First-principles data

| Formula | Space group | System | Functional | Remark | Result |
|---|---|---|---|---|---|
| amorphous SiO2 film with Ru(0001) top and bottom electrodes and 1.1 × 10¹⁴ cm⁻² of extra oxygen | - | added Ti atom (bonded to 4 O at 1.77 to 1.89 Å; 2.6 Å into the amorphous SiO2 from the electrode's outer plane) at Ti on Si's site (2.6 Å into the amorphous SiO2 from the electrode's outer plane) in a stack | PBEsol ΔSCF on r²SCAN geometries | atoms' shifts narrowly missed their lab check; one small model of the interface; a final state screened by an electron from the metal, up to 1 eV under the poorly screened one; the oxide's binding energies are probably too high | Ti 2p3/2 BE (vs. E_F, calibrated to one measured line) 456.53 eV |
| α-Al2O3 | - | C incorporated on the Al sublattice complexed with La incorporated on the Al sublattice, charge -1, atom: C with 2 O at 1.36 to 1.38 Å and 1 La at 2.93 Å, part of the defect | r²SCAN ΔSCF | such values missed their lab check; less sure, as charge may have moved towards the hole | ΔE_B(C 1s) relative to C_Al (q = +1) -5.08 eV; final-state relaxation contribution to the C 1s BE shift (reference: C on the Al sublattice at charge +1) -0.03 eV |
| bixbyite In2O3 | Ia-3 | Ir on In's site, on the In site with 6 O neighbours at a mean 2.18 Å, net spin 1 μB at charge +1 and 0 μB at charge 0 | HSE06 hybrid DFT | - | transition level ε(+/0) measured from the VBM 2.14 eV; donor ionization energy (+/0) 0.47 eV |
| clean Si-Co-Si trilayer-terminated CoSi2(111) | - | Cl atom (bonded to W, and to Si of the surface; one of 2 alike) of intact adsorbed WOCl4, θ = 0.91 nm⁻² | RPBE ΔSCF on r²SCAN+rVV10 geometries | not checked against measurements; partly dissociated, with a bond stretched by over 18%; at best metastable, as a reacted form is lower | BE(Cl 2p3/2) + Φ(adsorbate-free surface) − BE(Cl 2p3/2, Cl bonded to W in WOCl4 gas) -2.11 eV |
| hexagonal Ru | P63/mmc, No. 194 | decohesion at a (0001) layer of cadmium atoms substituting for ruthenium, Γ_Cd = 3.95 nm⁻² (1 per 4 primitive 2D cells), cell charge q = 0, cleaved between atomic planes spaced by 2.13 Å | RPBE on rescaled r²SCAN geometries | the same calculation in r2SCAN missed its lab check; may be of another magnetic state | change in relaxed work of separation per Cd atom (bulk-to-surface segregation energy, negative if embrittling) -2.30 eV; relative change in relaxed work of separation with respect to the pure crystal -29.3 % |
| 2H-MoSe2 (space group P63/mmc) doped with 2.0×10²¹ cm⁻³ iodine occupying 6.25% of the selenium sites | - | layered bulk, neutral dopants in a periodic supercell, undoped r2SCAN+rVV10 lattice parameters, without SOC | r²SCAN on r²SCAN+rVV10 geometries | not checked against measurements | energy of the conduction-band valley at fractional position 0.25 along the K→H line relative to the conduction-band minimum, undoped host 0.179 eV; change upon doping in the energy offset from the CBM of the conduction valley at fractional position 0.25 on the path from K to H 0.238 eV; energy of the K valence-band valley below the valence-band maximum in the undoped host 0.323 eV; doped-minus-undoped depth of the valence valley at K below the valence band edge -0.016 eV |
| W(CH3)6 on Si-terminated tetragonal WSi2(112) in the presence of preadsorbed iodine (4.8 × 10¹⁴ atoms/cm²) | - | in-plane cell area 1.24 nm² | rev-vdW-DF2 | this method missed its lab check on clean surfaces | E_ad (negative = bound) -0.37 eV; coverage-induced change in adsorption energy from the clean surface (positive if weaker) 0.22 eV |
| Sn-doped zinc-blende ZnO (2.08% of cation sites) with 2.08% compensating cation vacancies | - | 0 GPa, Zn46SnO48 quasirandom supercell, single configuration | DFT-LDA | not checked against measurements | unit-cell parameter a 4.501 Å |
| cyclo[CCCH2CH2CCHCH2CH]* + O* → cyclo[CCCH2CH2CCCH2CH]* + OH* on Ir(100) | - | - | optB88-vdW//rev-vdW-DF2 | the same calculation in rev-vdW-DF2 missed its lab check | activation barrier with respect to the separately adsorbed reactants 1.28 eV |
| reactant complex of the gas-phase oxidative addition Rh(hfac)(CO) + SiH2Cl2 → RhH(SiHCl2)(hfac)(CO) | - | singlet; hfac: hexafluoroacetylacetonate | ωB97M-V//ωB97X-D3(BJ) | not checked against measurements | ΔH(298 K) relative to separated reactants -104.8 kJ/mol |
| amorphous In-Zn-O with In:Zn = 2:1 | - | H atom (of a hydroxyl; nearest O at 1.018 and 1.58 Å; its O has In at 2.13 Å (which has 5 O), Zn at 2.25 Å (4 O), In at 2.28 Å (6 O)) at interstitial H (charge +1; as a hydroxyl; nearest metals In at 2.5 Å, In at 2.6 Å, Zn at 2.7 Å, In at 2.8 Å and Zn at 2.9 Å) | r2SCAN meta-GGA | such values missed their lab check, which had only other elements; a learned potential made the glass | nuclear quadrupole coupling constant C_Q of ²H 0.152 MHz; asymmetry η_Q of the quadrupole coupling tensor 0.11 |
| gaseous La(NH2)(NEtMe)2 | - | name: amidobis(ethylmethylamido)lanthanum | ωB97M-V//ωB97X-D3(BJ) | - | La 6s weight in the excess-electron MO of the relaxed anion 43 %; La 5d weight in the excess-electron MO of the relaxed anion 19 %; residual weight of the relaxed anion's extra-electron orbital after projecting out the occupied free-atom shells 34 %; rms radius of the added electron's orbital at the anion equilibrium geometry 3.4 Å |
| reaction Zr(MeCp)2* → Zr(cyclo[C(CH3)CHCCHCH])(MeCp)* + H* on Al-terminated D023-ZrAl3(110) | - | - | harmonic transition-state theory on rev-vdW-DF2 | this method missed its lab check on barriers; the barrier may be too low, as DFT didn't follow the whole path | log₁₀ of the forward rate constant k_f (s⁻¹) at 200 °C 7.0; log₁₀ of the forward rate constant k_f (s⁻¹) at 300 °C 8.1; log₁₀ of the forward rate constant k_f (s⁻¹) at 400 °C 8.9 |
| HfO2 | Pca21 | polar orthorhombic structure, axes b < c < a, in shear on (110) along [001], other stresses relaxed | r2SCAN meta-GGA | - | change in volume when sheared to 1.4% strain 0.0 %; change in volume when sheared to 3.5% strain 0.1 %; change in volume when sheared to 5.2% strain 0.2 %; change in volume when sheared to 6.1% strain 0.3 %; change in volume when sheared to 7% strain 0.4 %; change in volume when sheared to 8.8% strain 0.9 % |
| chlorine substituted for ruthenium at the coincidence interface of RuAl(110) and oxygen-terminated alpha-quartz SiO2(0001) | - | areal solute density 1/1.26 nm⁻², commensurate 10:6 surface cells, θ = 0°, ε(SiO2) = 1.1%, -1% | RPBE | not checked against measurements; an idealized interface, with no sites tried inside the SiO2; the partner has distorted; the host has moments that may be an artifact; the interface was relaxed in a higher electronic state; the solute relaxes over 1 Å off that site | segregation energy at the most stable site, relative to a substitutional site in bulk RuAl (negative = favorable segregation) -4.84 eV |
| fluorite PtAl2(110) under a thin melt-quenched TiN layer | - | layer of 45 atoms per nm², mean of 2 samples, 148 Å² surface cell | PBEsol + Boltzmann transport | the same calculation in r2SCAN missed its lab check on pure metals; a learned potential made the layer; so thin a layer can crystallize, which makes the result depend on the cell | diffuse scattering fraction 1 - p (0 for specular scattering) 0.886; resistivity increase due to surface scattering times film thickness, per surface, for thick films, averaged over the direction of current flow 12.83 μΩ cm nm; (ρ_film − ρ_0)·t/2 for a thick film with two identical surfaces, j ∥ [1-10] 12.19 μΩ cm nm; (ρ_film − ρ_0)·t/2 for a thick film with two identical surfaces, j ∥ [001] 13.48 μΩ cm nm |
| InAl3P4 | P-43m | Pt on Al's site, an ordered alloy | DD-RSH-CAM | - | r_min(Pt–P), charge state q = +1 2.34 Å; magnitude of the Pt displacement from its lattice site for defect charge +1 0.06 Å; r_min(Pt–P), charge state q = 0 2.34 Å; magnitude of the Pt displacement from its lattice site for defect charge 0 0.12 Å; r_min(Pt–P), charge state q = -1 2.35 Å; magnitude of the Pt displacement from its lattice site for defect charge -1 0.01 Å |
| tetragonal Ru2Al3 | I4/mmm, No. 139 | Os incorporated on the Al sublattice, energetically preferred site among the inequivalent ones | RPBE on r²SCAN geometries | not checked against measurements | defect formation energy of dissolved Os, chemical potentials fixed by bulk Os and bulk Al 2.46 eV |
| the aqueous oxidation of the Si-H bond of Si-H at a corner of a ten-atom cage cut from silicon and capped with H, as on a (111) face (a cluster model of silicon) by H2O2 with HF | - | 3 further explicit waters, etchant at 1 mol/L, its parts already together, one-step oxidation | r²SCAN-D4/SMD//B3LYP-D4 | this method missed its lab check | Gibbs free energy of the reactant complex relative to the separated reactants at 25 °C 28.0 kJ/mol; free energy of activation relative to isolated reactants at 25 °C for silicon–oxygen and hydrogen–oxygen bond formation with silicon–hydrogen and oxygen–oxygen bond cleavage and transfer of 4 H 103.0 kJ/mol; Gibbs free energy change from the separated reactants to the product complex at 25 °C -384.9 kJ/mol |
| bare AlN(10-10) surface | - | ordered monolayer of the thiol C12H10S (R-SH → RS* + H*, R = biphenyl-4-yl, H* on a surface anion), packing density 3.24 molecules/nm², 1 per supercell | rev-vdW-DF2 | this kind of calculation missed its lab check; such tilts were far too large | tilt angle of the tails relative to the surface normal 46 ° |
| HfZrO4 | Pc | Mg on Hf's site next to N on O's site, polar orthorhombic phase, Hf and Zr in alternate (001) planes, charge +2, spin 1/2, on the O site with 2 Hf and 1 Zr at a mean 2.11 Å, about C1 symmetry, nucleus: N with 2 O at 1.34 to 1.36 Å, 1 Mg at 2.30 Å and 1 Hf at 2.31 Å, part of the defect and with the most spin | HSE06 hybrid DFT | - | p contribution to the site's PAW-sphere spin magnetisation 0.433 electrons |
| non-crystalline In–Ga–Zn oxide with [In]:[Ga]:[Zn] = 1:3:2 | - | In atom (with a share of the trapped electrons; neighbours O at 2.11, 2.22, 2.35, 2.45 and 2.49 Å; nearest metal In at 2.74 Å; 5.95 Å from the defect) at interstitial H (charge -1; as a hydroxyl; nearest metals Ga at 2.3 Å, Zn at 2.5 Å, Zn at 3.0 Å, In at 3.2 Å and Zn at 3.4 Å) | LAK ΔSCF on r²SCAN geometries | not checked against measurements; a learned potential made the glass; metals trap two of the electrons, and in HSE06 such forms are almost never as stable as charge +1; without the cell's charged background, about 0.2 eV higher per unit of positive charge | In 3d binding energy relative to the average for indium in the defect-free film -0.77 eV |
| β-SiC | - | Pt incorporated on the Si sublattice, 3C polytype, charge -1, spin 3/2, about Td symmetry, nucleus: C with 4 Si at 1.88 to 1.89 Å, 5.66 Å from the atom with the most spin, mean of 4 alike | r²SCAN on HSE06 geometries | - | Voronoi spin population of the atom 0.002 electrons |
| non-crystalline In–Ga–Zn oxide with [In]:[Ga]:[Zn] = 10:1:1 | - | O atom (of a hydroxyl; neighbours Zn at 2.00 Å (which has 5 O), In at 2.26 Å (6 O), In at 2.33 Å (6 O); H at 0.979 Å; 0.98 Å from the defect) at an O vacancy holding two H (charge +2; as one H on metal and a hydroxyl; the missing O was bonded to 3 In and 1 Ga; nearest metals Ga at 1.8 Å, In at 2.2 Å, In at 2.5 Å, In at 2.8 Å and In at 3.6 Å) | r2SCAN meta-GGA | not checked against measurements; a learned potential made the glass; includes a lasting rearrangement of the glass; without the cell's charged background, about 0.2 eV higher per unit of positive charge; with the core hole its sign may differ | initial-state contribution to the O 1s binding energy shift from the average over O atoms in the defect-free film 0.76 eV; ΔE_B(O 1s, initial state) with respect to the same site in the defect-free cell 1.16 eV |
| reaction PtCl2(CO)2* → PtCl2(CO)* + CO* on Si-terminated PtSi(011) (axes b < a < c) precovered with 5.7 I per nm² | - | in-plane cell area 1.58 nm² | harmonic transition-state theory on rev-vdW-DF2 | this method missed its lab check on clean surfaces' barriers; the surface itself rearranges; it may split as it lands; the layer rearranges into a higher form than its reference, and a lower one may exist; getting through the layer probably has a higher barrier; only an estimate, as no saddle converged; may be too fast, as any rise to the separated fragments isn't counted | log₁₀ of the forward rate constant k_f (s⁻¹) at 200 °C -1.2; log₁₀ of the forward rate constant k_f (s⁻¹) at 300 °C 1.3; log₁₀ of the forward rate constant k_f (s⁻¹) at 400 °C 3.1 |
| cubic CaF2 | Fm-3m, No. 225 | Ba incorporated on the Ca sublattice | DD-RSH-CAM | a charge may not be stable; the host's gap may be too wide | transition level ε(-/2-) measured from the VBM 12.83 eV; transition level ε(-/2-) measured down from the CBM 0.51 eV; transition level ε(2-/3-) measured from the VBM 12.93 eV; transition level ε(2-/3-) measured down from the CBM 0.41 eV |
| SiBr2 adsorbed on Mo/Si-terminated tetragonal MoSi2(110) | - | - | optB88-vdW//rev-vdW-DF2 | the same calculation in rev-vdW-DF2 missed its lab check on binding energies; some starts fell apart, so it may be short-lived | adsorption free energy in the harmonic approximation at 200 °C and 10 Pa -1.67 eV; adsorption free energy in the harmonic approximation at 300 °C and 10 Pa -1.41 eV; adsorption free energy in the harmonic approximation at 400 °C and 10 Pa -1.14 eV |
| reaction of PtF6 with HCl to form PtClF5 and HF in the gas phase | - | - | r²SCAN-D4//ωB97X-D3(BJ) | the same calculation in ωB97M-V missed its lab check on activation energies; strong spin-orbit coupling is left out | enthalpy of the transition state at 298 K relative to the separated reactants for step 1 of 2 on the triplet pathway -24.2 kJ/mol |
| reaction AlH3(N(CH3)3)* → AlH2(N(CH3)3)* + H* on Al/Cu-terminated η2-CuAl(001) (axes b < c < a) | - | - | RPBE//rev-vdW-DF2 | - | activation energy from the adsorbed reactant 0.65 eV; saddle-point energy with respect to the gaseous reactant -0.65 eV |
| Re | P63/mmc | free-standing 0.89 nm thick (0001) film, 4 atomic layers | r2SCAN meta-GGA | not checked against measurements | excess energy with respect to bulk at 0 K 0.551 eV/atom; excess energy per unit nominal surface area at 0 K 2.68 J/m² |
| diamond cubic Si | - | Sn at a substitutional site complexed with N at an interstitial site, total magnetic moment 0 μB for q = +1 and 1 μB for q = 0 | r2SCAN meta-GGA | - | configuration coordinate displacement ΔQ for the +1/0 transition 1.41 amu^½ Å; max. atomic displacement, +1/0 0.07 Å |
| wurtzite-type AlN with zinc substituted on 8.33% and titanium on 8.33% of the cation sites | - | (0001) film, -1% biaxial strain, Al40Zn4Ti4N48 SQS cell, homogeneous polarization switching via the h-BN-like structure | DFT-LDA | not checked against measurements | energy barrier for polarization reversal 400.3 meV per formula unit; ΔE between final and initial polarization states, E_final − E_initial, with dopants kept on their original sites 3.5 meV per formula unit; ferroelectric polarization P_s along c, half of the total reversal 2P_s 136.9 μC cm⁻² |